r2SCAN+rVV10 gives TiMnFeGa [F-43m, #216] a formation energy of -0.28 eV per atom.

hybrid DFT (HSE06) gives Al$_{4}$TiO$_{8}$ [R-3m, #166] a calculated band gap of 3.07 eV.